Compound	Space group	Case	Method	Remark	Result
AgCuPd2Ni2	P-1, triclinic	-	DFT (LDA)	-	net moment 0.23 μB per atom
brownmillerite-type Al2Ca2O5	-	Pd-on-Ca substitution (Pd_Ca), 25% Pd	r²SCAN+SOC	-	net spin moment of the cell 1.988 μB; largest spin moment on one atom 1.320 μB; largest orbital moment on one atom, in size 0.153 μB
Nb6TiHf	Cmmm, orthorhombic	Ta-on-Nb substitution (Ta_Nb) (next to 2 Hf, 10 Nb and 2 Ti), 1 in 24	DFT-HSE06	doubtful: it includes the strain energy of another functional's geometry	substitution energy -0.07 eV
Rh4SiP	R-3m, rhombohedral	Se-on-P substitution (Se_P), 1 in 4	r²SCAN+D3(BJ)-ATM	-	substitution energy 1.85 eV